Simulation summary

Calculations on monoclinic Hf6C5 in C2/m with r²SCAN (remark: doubtful: it includes the strain energy of another functional's geometry) yield a formation energy of -1.1 eV/atom.
With PBEsol, we obtain for a rhombohedral Li2SbNbO6(11-20) slab in R-3 (7.7 Å film) an electron affinity of 5.0 eV.
Calculations on a tetragonal CoNiSi4(101) slab in P4/mmm (9.2 Å film) with revPBE yield a work function of 4.9 eV.
With PET-OMat-S (machine-learned potential), we obtain for a neutral Hg_Se center in rhombohedral CdHgSSe in R3m (under -3% of biaxial strain in the (0001) plane (on the ordered crystal's own axes), 28-atom cell, from the pure elements) a formation energy of 2.0 eV.